Calculated properties

Calculations on a palladium atom occupying a silver lattice site (PdAg) in AgAl7 intermetallic [#225] (1 out of 4) with HSE06 (remark: doubtful: it includes the strain energy of another functional's geometry) yield a substitution energy of -2.0 eV. With PET-OMat-S (machine-learned potential), we obtain for a gallium atom occupying a zinc lattice site (GaZn) (site 2 of 3) in Ca5Zn3 intermetallic [#69] (1 out of 12) a substitution energy of -0.4 eV. Calculations on a lithium atom occupying a gold lattice site (LiAu) (next to 9 Au and 3 Cu) in Au5Cu intermetallic [#189] (1 out of 30) with r2SCAN yield a substitution energy of -1.2 eV. With MACE-MPA-0 (machine-learned potential), we obtain for a copper atom occupying a magnesium lattice site (CuMg) in karrooite (MgTi2O5) [#63] (1 out of 6) (remark: doubtful) a substitution energy of 5.0 eV.